DFT-PBEsol run on TlNiInF6 [No. 149] finished: volume = 17.0 Å³ per atom
PET-OMAD-S (machine-learned potential) run on HfRh5 [No. 65], under biaxial strain of +1% in the (001) plane finished: volume = 14.5 Å³ per atom
DFT-r2SCAN run on AuGe4 [No. 68], under biaxial strain of +1.2% in the (010) plane finished: longest distance from Ge to its first shell of neighbours = 2.722 Å
DFT-HSE06 run on Tl2MnF4 [No. 139] finished: theoretical band gap = 2.68 eV